{"formula": "AuIn4", "sg": "I41/a", "xc": "BEEF-vdW", "remark": "doubtful: it includes the strain energy of another functional's geometry", "formation energy from the elements [eV/atom]": -0.03}
{"formula": "Y2NiZn", "sg": "P21/m", "case": "-1.6% uniaxial strain along [001]", "xc": "MACE-MPA-0 (machine-learned potential)", "strain energy Es [meV per atom]": 0.484, "uniaxial stress (tension positive) [GPa]": -0.445}
{"formula": "Hf3SSeTe4", "sg": "P3m1", "case": "at 4 GPa", "xc": "r²SCAN+D3(BJ)", "dilatation ΔV/V [%]": -9.794}
{"formula": "Nb4W2Mo3", "sg": "P-3m1", "xc": "PET-OMAD-S (machine-learned potential)", "bulk modulus B [GPa]": 215}